Calculated properties

| compound | space group | system | functional | remark | result |
|---|---|---|---|---|---|
| LaGa₃ | C2/m, No. 12 | (010) slab, 10.6 Å thick layer | PET-OMat-S (machine-learned potential) | - | surface energy per unit area 0.83 J/m² |
| Pb5HgTe6 | C2/m | - | DFT-LDA | - | calculated Eg 0.00 eV |
| Ba₂Ag₄Sn₃Ge | P4̄m2, No. 115 | neutral germanium interstitial, 30-atom simulation cell | BEEF-vdW | - | mean density of states in a window of roughly ±0.4 eV centred on EF 0.446 states/eV per atom |
| Ca₂MgAsSb | Cmc2₁, No. 36 | - | GGA-PBEsol | without LO-TO splitting | maximum zone-center phonon frequency (no LO-TO splitting) 279 cm-1 |